- Ir2Ni, thin film exposing the (001) face, slab thickness ca. 12 Å, Miller indices {110} in the underlying cubic lattice, Rh substitution at the outermost Ir positions: hybrid DFT (HSE06) density of states N(E) averaged over approximately E_F ± 0.2 eV 0.733 states/eV per atom